First-principles data

Formula  Symmetry  System  Functional  Remark  Result
(100) slab in vacuum with 4 cation layers cleaved from bulk θ-Al<sub>2</sub>O<sub>3</sub> (space group C2/m)  -  indexed on a 11.8 × 2.9 × 5.6 Å cell, bare  r²SCAN+rVV10  not checked against measurements  mean cation–anion bond length in cation layer 1 (numbered from the surface, average of the two faces) 1.839 Å; mean cation–anion bond length in cation layer 2 (numbered from the surface, average of the two faces) 1.849 Å
O<sub>2</sub> at bare θ-TaN(0001) with Ta termination  -  coverage 1.12 per nm², reacted: split into 2 × O (on Ta), 1 O-O bond opened  vdW-DF2  the same calculation in r2SCAN+rVV10 missed its lab check; the surface is metastable, as it has a lower form  reaction energy for chemisorption from the gas, with reaction at the surface (negative = exothermic) -10.91 eV
Al<sub>2</sub>O<sub>3</sub> on Si<sub>3</sub>N<sub>4</sub> (both amorphous)  -  Al atom (bonded to 3 O at 1.77 to 1.89 Å and 1 N at 1.83 Å; 0.4 Å into the amorphous Al2O3 from the interface) in a stack  PBEsol ΔSCF on HSE06 geometries  atoms' shifts narrowly missed their lab check; one small model of the interface; the frozen core made Al's shifts 12% off in test molecules  Al 2p core-level shift with respect to the mean binding energy in the a-Al<sub>2</sub>O<sub>3</sub> interior -0.53 eV; initial-state shift ΔE<sub>B</sub> of the Al 2p level relative to its mean in the interior of the amorphous Al<sub>2</sub>O<sub>3</sub> -0.29 eV; final-state screening component of the Al 2p XPS shift from the mean line in the bulk-like region of the amorphous Al<sub>2</sub>O<sub>3</sub> -0.24 eV
fluorite-type cobalt disilicide  Fm-3m  Hf at the Co position  GGA-PBEsol  not checked against measurements  formation energy relative to the unstrained crystal at -1.5% hydrostatic volume strain 285 meV; formation energy relative to the unstrained crystal at +1.5% hydrostatic volume strain -280 meV; change in defect formation energy at -2% biaxial strain in the (001) plane, most favorable orientation -13 meV; change in defect formation energy at +2% biaxial strain in the (001) plane, most favorable orientation -893 meV; formation energy at -1% strain under [100] uniaxial stress relative to the unstrained crystal, energetically most favourable orientation -148 meV; formation energy at +1% strain under [100] uniaxial stress relative to the unstrained crystal, energetically most favourable orientation -138 meV
Ru (0001), bare  -  reaction Ru(EtCp)2 → C14H17Ru* + H* (by C-H scission; Ru(EtCp)2 = bis(ethylcyclopentadienyl)ruthenium) at a full inhibitor layer of pyridine (bound by pyridine → pyridine*; 2.5 per nm²), 1.57 nm² cell  r²SCAN+rVV10  not checked against measurements; other bonds change too; the inhibitors move aside, over an unknown barrier  transition-state level, with the zero of energy at the separated reactants 0.16 eV; activation energy from the adsorbed state 1.08 eV; ΔE‡ shift of the TS level by the inhibitor (inhibited − uninhibited, best site on each) 2.45 eV; reaction energy from the separated reactants to the adsorbed products -0.64 eV
O-covered Mo(110) (0.50 ML, threefold sites, 2×1)  -  S atom (bonded to 3 O and C) of intact adsorbed MeSO3H, coverage 0.89 per nm²  RPBE ΔSCF on r²SCAN+rVV10 geometries  not checked against measurements; at best metastable, as a reacted form is lower  core-level S 2p3/2 binding-energy shift (relative to S bonded to 3 O and C in gaseous MeSO3H, after adding the adsorbate-free surface's work function) -1.25 eV
alpha-quartz silicon dioxide  P3<sub>2</sub>21  Re at the Si position, in its lowest form at each charge  r²SCAN  the supercell may bias an open shell's anisotropy; not checked against measurements  strain derivative of the defect formation energy, dE_f/dε, for biaxial tension in the (001) plane, q = +1, E<sub>F</sub> at the VBM -7 meV/%; strain sensitivity of the defect formation energy under [100] uniaxial tensile stress, signed minimum over orientations (q = +1, Fermi level at VBM) -11 meV/%; formation energy change per unit tensile strain under [100] uniaxial stress, highest value over orientations, q = +1, E<sub>F</sub> at the valence band maximum 13 meV/%
Ga-Zn-O in the amorphous phase (Ga:Zn at. ratio 5:1)  -  O atom (bonded to 3 Ga; 3.02 Å from the defect) at an O vacancy (charge 0; the missing O was bonded to 3 Ga; nearest metals Ga at 1.5 Å, Ga at 1.6 Å, Ga at 2.2 Å, Ga at 3.4 Å and Ga at 3.7 Å)  LAK on r²SCAN geometries  such values missed their lab check; a learned potential made the glass  C_Q(¹⁷O) 4.59 MHz
clean bixbyite In<sub>2</sub>O<sub>3</sub>(111)  -  reaction In(OiPr)* + iPrOH(g) → In(OiPr)2* + H* (on O) at a top In atom (originally bonded to 5 O), 1.78 nm² cell  r²SCAN+rVV10  not checked against measurements; a state may be metastable  reaction energy of the ligand uptake step -1.93 eV
aqueous cleavage of the B-O bond of [B(OH)F2-OSiH3]⁻ (a cluster model of borosilicate glass) by HF with H3O⁺  -  3 further explicit waters, etchant at 1 mol/L, its parts already together, dissociative path  LC-ωPBE-D3(BJ)/SMD//B3LYP-D4  this method missed its lab check  Gibbs free energy barrier at 25 °C (largest rise from the reactants or any preceding minimum) 51.2 kJ mol⁻¹; log10 of the reaction rate per bond in 1/s from the Eyring equation at 25 °C with the preassociated etchant complex at 1 M 3.8
dissociation step *SiHCH<sub>3</sub> → *CH<sub>3</sub> + *SiH on the (100) facet of CoSi terminated by both Co and Si  -  -  rev-vdW-DF2  -  length of the breaking C-Si bond in the transition state 2.49 Å; TS imaginary mode frequency with a frozen slab (absolute value) 92 1/cm; net Bader charge of the adsorbate at the transition state 0.13 e; ZPVE correction to the forward barrier height -0.01 eV
cubic iridium (Ir)  Fm-3m  coherent (111) twin boundary, under 2% tensile biaxial strain in the plane  r²SCAN  rough  dilatation normal to the fault plane -0.01 Å